First-principles data

Crystal & System & Method & Remark & Mean surface-adsorbate O-Si bond length [Å] & Mean Q$_{Bader}$ of a molecule's largest adsorbed fragment [e] & Inhibitor-induced change in the dipole moment of the cell, relative to the uninhibited surface, positive if its positive end points away from the surface [e Å] \\
\hline
amorphous SiO$_{2}$ with 4.1 OH/nm² & inhibitor layer of 2,2,6,6-tetramethyl-3,5-heptanedione (enol) (bound by Hthd + OH* → C11H19O2* + H2O), 1.45 nm² surface unit cell, packing density 0.7 molecules/nm² & r2SCAN+rVV10 & one patch of a glass that a learned potential made; the slab has a lower form & 1.83 & -0.80 & 0.90 \\
amorphous Si$_{3}$N$_{4}$ with 4.3×10¹⁴ cm⁻² NH$_{2}$ and 4.3×10¹⁴ cm⁻² NH & inhibitor layer of acetic acid (bound by AcOH + NH2* → C2H3O2* + NH3), 1.16 nm² surface unit cell, packing density 0.9 molecules/nm² & r2SCAN+rVV10 & one patch of a glass that a learned potential made; the slab has a lower form & 1.71 & -0.88 & -0.05 \\